Calculated properties

thermal ALD of Ni2Al3 on Al-terminated Ni2Al3(10-11) from Ni(CH2CHCH2)Cp, then Al(C2H5)3, doses: 10 Pa for 2 s then 100 Pa for 10 s, with 5 s purges by a mean-field microkinetic model on RPBE//rev-vdW-DF2 (worse than guessing on published processes) (remark: this model missed its lab check; growth from the precursor alone may be false; the model has no sink for the precursor's carbon, so any that stays limits growth; no growth of Ni2Al3, with solid C favoured; that may be false, as this functional puts deposition too far uphill; the co-reactant alone keeps depositing its own metal; not yet steady) -> net areal density of Al atoms added per cycle at 300 °C 0.00 atoms/nm², net areal density of Ni atoms added per cycle at 300 °C 0.00 atoms/nm²
thermal ALD of CuAl on Al/Cu-terminated η2-CuAl(001) (axes b < c < a) from Cu(acac)2, then Al(CH3)3, doses: 10 Pa for 2 s then 100 Pa for 10 s, with 5 s purges, acac: acetylacetonate by a mean-field microkinetic model on RPBE//rev-vdW-DF2 (worse than guessing on published processes) (remark: this model missed its lab check; growth from the precursor alone may be false; the precursor already loosens a ligand as it lands; the model has no sink for the precursor's carbon, so any that stays limits growth; saturation is unsure, as dense layers rebuild the surface; no growth of CuAl, with solid Al2O3 favoured; that may be false, as this functional puts deposition too far uphill) -> net areal density of Al atoms added per cycle at 100 °C 0.00 atoms/nm², net areal density of Cu atoms added per cycle at 100 °C 0.00 atoms/nm², net areal density of Al atoms added per cycle at 200 °C 0.00 atoms/nm², net areal density of Cu atoms added per cycle at 200 °C 0.00 atoms/nm²
thermal ALD of CuAl2 on Al/Cu-terminated θ-CuAl2(101) from Cu(hfac)(cod), then Al(N(CH3)2)3, then H2, doses: 10 Pa for 2 s then 100 Pa for 10 s then 100 Pa for 10 s, with 5 s purges, cod: 1,5-cyclooctadiene, hfac: hexafluoroacetylacetonate by a mean-field microkinetic model on RPBE//rev-vdW-DF2 (worse than guessing on published processes) (remark: this model missed its lab check; the precursor already loosens a ligand as it lands; the model has no sink for the precursor's carbon, so any that stays limits growth; saturation is unsure, as dense layers rebuild the surface; no growth of CuAl2, with solid Al2O3 favoured; that may be false, as this functional puts deposition too far uphill; the co-reactant alone keeps depositing its own metal; not yet steady) -> net areal density of Al atoms added per cycle at 400 °C 0.046 atoms/nm², net areal density of Cu atoms added per cycle at 400 °C 0.028 atoms/nm²